Calculations on tetragonal In1 Pd5 Sc4 in P4/mmm with DFT (r2SCAN) yield a bulk modulus of 123 GPa.

Calculations on BaHfS3 in Pnma with DFT (r2SCAN) yield a bulk modulus of 80 GPa.

With DFT (r2SCAN), we obtain for orthorhombic Ca1 Mg5 Pt2 in Immm a bulk modulus of 55 GPa.

With DFT (r2SCAN), we obtain for orthorhombic Ga3 Rh1 Sc1 Sn2 Y2 in Amm2 a bulk modulus of 80 GPa.

With DFT (r2SCAN), we obtain for orthorhombic Co1 Fe1 Hf6 in Amm2 a bulk modulus of 117 GPa.

Calculations on orthorhombic Cu6 La1 Zn6 in Immm with DFT (r2SCAN) yield a bulk modulus of 108 GPa.

With r2SCAN+rVV10, we obtain for monoclinic Ge3 S2 Se1 in P2₁/m a bulk modulus of 30 GPa.

With r2SCAN+rVV10, we obtain for monoclinic Br2 Nb1 Se2 in C2/m a bulk modulus of 27 GPa.

With DFT (r2SCAN), we obtain for orthorhombic Eu1 S3 Zr1 in Pnma a bulk modulus of 59 GPa.

Calculations on orthorhombic Ag1 Au2 Zr1 in Pmmn with DFT (r2SCAN) yield a bulk modulus of 146 GPa.

Calculations on tetragonal Ir1 La1 P2 Ru1 in I4̄m2 with DFT (r2SCAN) yield a bulk modulus of 136 GPa.

With DFT (r2SCAN), we obtain for cubic C1 Gd6 Mg23 in Fm3̄m a bulk modulus of 42 GPa.

Calculations on rhombohedral FeC₄O₄·2H₂O in R3̄ with r2SCAN+U+rVV10 yield a bulk modulus of 38 GPa.

With DFT (r2SCAN), we obtain for ScTi2Ru in Immm a bulk modulus of 126 GPa.

With DFT (r2SCAN), we obtain for hexagonal Ag6 Ba1 Sr2 in P6/mmm a bulk modulus of 40 GPa.

With DFT (r2SCAN), we obtain for Ti5Ru4Pd in P4/mmm a bulk modulus of 214 GPa.

With DFT (r2SCAN), we obtain for tetragonal Ru1 V8 in I4/mmm a bulk modulus of 213 GPa.

With r2SCAN+rVV10, we obtain for monoclinic Ca1 Se4 Sn1 Sr2 in P2/m a bulk modulus of 50 GPa.

Calculations on triclinic CrSO₄·5H₂O in P1̄ with r2SCAN+U+rVV10 yield a bulk modulus of 36 GPa.

With r2SCAN+U, we obtain for triclinic As2 Fe3 O16 in P1 a bulk modulus of 42 GPa.

With DFT (r2SCAN), we obtain for monoclinic Ni4 Ti2 Zn3 in C2/m a bulk modulus of 166 GPa.

With r2SCAN+U, we obtain for triclinic Bi1 Co1 O5 V1 in P1̄ a bulk modulus of 61 GPa.

Calculations on rhombohedral Ag4 S8 Sn1 Y3 in R3̄m with DFT (r2SCAN) yield a bulk modulus of 71 GPa.

With r2SCAN+U, we obtain for AgCr(PO4)2 in P-1 a bulk modulus of 64 GPa.